Simulation summary

* amorphous Al2O3 surface with an OH density of 7.2 nm⁻², reaction O-H* + MoCp2H2 → O-MoH2(C5H5)* + CpH (MoCp2H2 = bis(cyclopentadienyl)dihydridomolybdenum) at a full inhibitor layer of acetylacetone (enol) (bound by Hacac + OH* → C5H7O2* + H2O; 3.6 per nm²), 1.11 nm² slab cell, gas phase at 10 Pa: transition-state theory on rev-vdW-DF2//r2SCAN+rVV10 (remark: not checked against measurements; from a constrained structure, not a true saddle; one patch of a glass that a learned potential made; the final products' energy is unknown; the slab has a lower form; with estimated vibrations) log₁₀ of the net reaction rate per surface site (s⁻¹) at 150 °C, side reactions ignored -53.1, log₁₀ of the net reaction rate per surface site (s⁻¹) at 250 °C, side reactions ignored -43.1, log₁₀ of the net reaction rate per surface site (s⁻¹) at 350 °C, side reactions ignored -36.3
* the gas-phase dissociative electron attachment e⁻ + LaCp → La + Cp⁻: PBE0-D3(BJ)//ωB97X-D3(BJ) (remark: not checked against measurements; a ground state's spin is unsure; an atom's spin-orbit lowering may be too small) thermochemical onset at 0 K 2.36 eV